Within r2SCAN meta-GGA, Sillén-type BaBiO2Br (space group Cmcm) is found to have a net magnetic moment μ of 0.00 μ_B/atom. Ba7W16SbO48 (space group P1, no. 1) was studied in r2SCAN+U, where its maximum local moment m_max equals 0.46 μ_B, its magnetic polarization J equals 0.18 T and its lowest energy among non-FM spin configurations, referenced to FM equals 5 meV per magnetic atom.